monoclinic PuK2As2O6 (No. 12) by r²SCAN shifted to the HSE06 gap -> long-wavelength index of refraction 1.80, electronic dielectric constant 3.24, index of refraction at 589 nm 1.85, static electronic birefringence 0.147, birefringence Δn at 589 nm 0.179, Abbe value 19
Na3AgZr2Se6 (C2/m) by r²SCAN shifted to the HSE06 gap -> long-wavelength index of refraction 2.73, electronic dielectric constant 7.47, index of refraction at 589 nm 3.66, static electronic birefringence 0.306, birefringence Δn at 589 nm 1.134, direct absorption edge (α = 1 μm⁻¹) 1.99 eV
Ba2ZnN2 (I4/mmm) by r²SCAN shifted to the HSE06 gap -> long-wavelength index of refraction 2.47, electronic dielectric constant 6.11, index of refraction at 589 nm 2.72, static electronic birefringence 0.653, birefringence Δn at 589 nm 0.510, direct absorption edge (α = 1 μm⁻¹) 1.57 eV
trigonal Pu2TlI6 (No. 162) by r²SCAN+rVV10 shifted to the HSE06 gap -> long-wavelength index of refraction 2.67, electronic dielectric constant 7.11, index of refraction at 589 nm 2.29, static electronic birefringence 1.261, birefringence Δn at 589 nm 0.268, direct absorption edge (α = 1 μm⁻¹) 0.53 eV
orthorhombic LaAt3 (No. 63) by r²SCAN+rVV10 shifted to the HSE06 gap -> long-wavelength index of refraction 2.46, electronic dielectric constant 6.06, index of refraction at 589 nm 2.66, static electronic birefringence 0.129, birefringence Δn at 589 nm 0.196, direct absorption edge (α = 1 μm⁻¹) 2.75 eV
rhombohedral SnBeNa2Cl6 (No. 146) by r²SCAN+rVV10 shifted to the HSE06 gap -> long-wavelength index of refraction 1.76, electronic dielectric constant 3.11, index of refraction at 589 nm 1.80, static electronic birefringence 0.054, birefringence Δn at 589 nm 0.059, Abbe value 26
orthorhombic NiS2 (No. 58) by r²SCAN shifted to the HSE06 gap -> long-wavelength index of refraction 3.07, electronic dielectric constant 9.43, index of refraction at 589 nm 3.52, static electronic birefringence 0.407, birefringence Δn at 589 nm 0.401, direct absorption edge (α = 1 μm⁻¹) 2.07 eV
tetragonal AgTl2LiTe4 (No. 82) by r²SCAN+rVV10 shifted to the HSE06 gap -> long-wavelength index of refraction 3.33, electronic dielectric constant 11.1, index of refraction at 589 nm 3.00, static electronic birefringence 0.048, birefringence Δn at 589 nm 0.035, direct absorption edge (α = 1 μm⁻¹) 0.82 eV
hexagonal Li9Mg3P4O16F3 (No. 173) by r²SCAN shifted to the HSE06 gap -> long-wavelength index of refraction 1.55, electronic dielectric constant 2.40, index of refraction at 589 nm 1.56, static electronic birefringence 0.003, birefringence Δn at 589 nm 0.003, Abbe value 89
orthorhombic NpLa2CaN4 (No. 42) by r²SCAN shifted to the HSE06 gap -> long-wavelength index of refraction 2.92, electronic dielectric constant 8.55, index of refraction at 589 nm 2.75, static electronic birefringence 0.074, birefringence Δn at 589 nm 0.298, direct absorption edge (α = 1 μm⁻¹) 1.34 eV
monoclinic GdNa3I6 (No. 5) by r²SCAN+rVV10 shifted to the HSE06 gap -> long-wavelength index of refraction 1.87, electronic dielectric constant 3.49, index of refraction at 589 nm 1.91, static electronic birefringence 0.005, birefringence Δn at 589 nm 0.006, Abbe value 26
triclinic C14H24N2O16S2 (No. 2) by r²SCAN+rVV10 shifted to the HSE06 gap -> long-wavelength index of refraction 1.70, electronic dielectric constant 2.89, index of refraction at 589 nm 1.74, static electronic birefringence 0.288, birefringence Δn at 589 nm 0.329, Abbe value 24
Rb2CuAsO4 (P21/m) by r²SCAN shifted to the HSE06 gap -> long-wavelength index of refraction 1.69, electronic dielectric constant 2.87, index of refraction at 589 nm 1.72, static electronic birefringence 0.063, birefringence Δn at 589 nm 0.082, Abbe value 31
monoclinic PbLi2K2O4 (No. 12) by r²SCAN shifted to the HSE06 gap -> long-wavelength index of refraction 1.90, electronic dielectric constant 3.60, index of refraction at 589 nm 1.96, static electronic birefringence 0.093, birefringence Δn at 589 nm 0.109, Abbe value 16
monoclinic KSbCl4 (No. 15) by r²SCAN+rVV10 shifted to the HSE06 gap -> long-wavelength index of refraction 1.90, electronic dielectric constant 3.59, index of refraction at 589 nm 1.96, static electronic birefringence 0.168, birefringence Δn at 589 nm 0.202, Abbe value 19
SnS2O6F2 (P21/c) by r²SCAN+rVV10 shifted to the HSE06 gap -> long-wavelength index of refraction 1.69, electronic dielectric constant 2.85, index of refraction at 589 nm 1.71, static electronic birefringence 0.041, birefringence Δn at 589 nm 0.044, Abbe value 40
triclinic NpAgLi2Cl8 (No. 2) by r²SCAN+rVV10 shifted to the HSE06 gap -> long-wavelength index of refraction 1.94, electronic dielectric constant 3.78, index of refraction at 589 nm 1.47, static electronic birefringence 0.276, birefringence Δn at 589 nm 0.979, direct absorption edge (α = 1 μm⁻¹) 1.79 eV
triclinic WLi4O5 (No. 2) by r²SCAN shifted to the HSE06 gap -> long-wavelength index of refraction 2.00, electronic dielectric constant 4.00, index of refraction at 589 nm 2.05, static electronic birefringence 0.084, birefringence Δn at 589 nm 0.097, Abbe value 29
monoclinic KNH2 (No. 11) by r²SCAN+rVV10 shifted to the HSE06 gap -> long-wavelength index of refraction 1.60, electronic dielectric constant 2.56, index of refraction at 589 nm 1.63, static electronic birefringence 0.079, birefringence Δn at 589 nm 0.106, Abbe value 29
C32H30N6O6V2 (P-1) by r²SCAN+rVV10 shifted to the HSE06 gap -> long-wavelength index of refraction 1.86, electronic dielectric constant 3.45, index of refraction at 589 nm 1.93, static electronic birefringence 0.261, birefringence Δn at 589 nm 0.310, Abbe value 13
monoclinic NbFeKSe3 (No. 11) by r²SCAN shifted to the HSE06 gap -> long-wavelength index of refraction 3.53, electronic dielectric constant 12.4, index of refraction at 589 nm 2.84, static electronic birefringence 1.388, birefringence Δn at 589 nm 0.361, direct absorption edge (α = 1 μm⁻¹) 0.74 eV
monoclinic MnCuAg2O4 (No. 10) by r²SCAN+U shifted to the HSE06 gap -> long-wavelength index of refraction 2.66, electronic dielectric constant 7.08, index of refraction at 589 nm 3.02, static electronic birefringence 0.165, birefringence Δn at 589 nm 0.313, direct absorption edge (α = 1 μm⁻¹) 2.21 eV
Cs3Ca2CdF9 (P-3m1) by r²SCAN shifted to the HSE06 gap -> long-wavelength index of refraction 1.52, electronic dielectric constant 2.31, index of refraction at 589 nm 1.53, static electronic birefringence 0.000, birefringence Δn at 589 nm 0.000, Abbe value 86
trigonal MgBiNaBr6 (No. 163) by r²SCAN+rVV10 shifted to the HSE06 gap -> long-wavelength index of refraction 2.03, electronic dielectric constant 4.11, index of refraction at 589 nm 2.11, static electronic birefringence 0.056, birefringence Δn at 589 nm 0.066, Abbe value 17
orthorhombic ScTeI (No. 59) by r²SCAN+rVV10 shifted to the HSE06 gap -> long-wavelength index of refraction 2.73, electronic dielectric constant 7.46, index of refraction at 589 nm 3.31, static electronic birefringence 0.332, birefringence Δn at 589 nm 0.681, direct absorption edge (α = 1 μm⁻¹) 1.90 eV
tetragonal PuRbSe4 (No. 125) by r²SCAN+rVV10 shifted to the HSE06 gap -> long-wavelength index of refraction 2.59, electronic dielectric constant 6.70, index of refraction at 589 nm 2.60, static electronic birefringence 0.582, birefringence Δn at 589 nm 0.513, direct absorption edge (α = 1 μm⁻¹) 1.83 eV
orthorhombic CrMg2LaN4 (No. 31) by r²SCAN shifted to the HSE06 gap -> long-wavelength index of refraction 2.54, electronic dielectric constant 6.46, index of refraction at 589 nm 3.10, static electronic birefringence 0.201, birefringence Δn at 589 nm 0.788, direct absorption edge (α = 1 μm⁻¹) 1.92 eV
tetragonal PdPbCl4 (No. 119) by r²SCAN+rVV10 shifted to the HSE06 gap -> long-wavelength index of refraction 2.06, electronic dielectric constant 4.23, index of refraction at 589 nm 2.14, static electronic birefringence 0.213, birefringence Δn at 589 nm 0.241, direct absorption edge (α = 1 μm⁻¹) 3.19 eV
orthorhombic BSF (No. 38) by r²SCAN+rVV10 shifted to the HSE06 gap -> long-wavelength index of refraction 1.85, electronic dielectric constant 3.42, index of refraction at 589 nm 1.91, static electronic birefringence 0.596, birefringence Δn at 589 nm 0.711, direct absorption edge (α = 1 μm⁻¹) 3.97 eV
monoclinic FeMnBaF7 (No. 14) by r²SCAN+U shifted to the HSE06 gap -> long-wavelength index of refraction 1.60, electronic dielectric constant 2.55, index of refraction at 589 nm 1.64, static electronic birefringence 0.018, birefringence Δn at 589 nm 0.026, Abbe value 11
orthorhombic TlNaCsAs (No. 44) by r²SCAN+rVV10 shifted to the HSE06 gap -> long-wavelength index of refraction 3.19, electronic dielectric constant 10.2, index of refraction at 589 nm 2.91, static electronic birefringence 1.111, birefringence Δn at 589 nm 1.020, direct absorption edge (α = 1 μm⁻¹) 0.61 eV
monoclinic Al2BaP2 (No. 11) by r²SCAN shifted to the HSE06 gap -> long-wavelength index of refraction 3.14, electronic dielectric constant 9.84, index of refraction at 589 nm 3.82, static electronic birefringence 0.129, birefringence Δn at 589 nm 0.657, direct absorption edge (α = 1 μm⁻¹) 1.10 eV